| Compound | Space group | Functional | Remark | Energy of formation [eV/atom] |
|---|---|---|---|---|
| Rh6PbGe | P-6m2 | DFT-PBE | - | -0.04 |
| CoNi3Si4 | Pm | DFT (LDA) | doubtful: it includes the strain energy of another functional's geometry | -0.59 |